First-principles data

| Crystal | Space group | System | Method | Result |
|---|---|---|---|---|
| neptunium tribromide | #176 | - | WC | largest spin moment on one atom 3.813 μB |
| ZnSiO3 | R32 | -0.5% biaxial strain in the (0001) plane | DFT-r2SCAN | theoretical smallest direct gap 4.453 eV |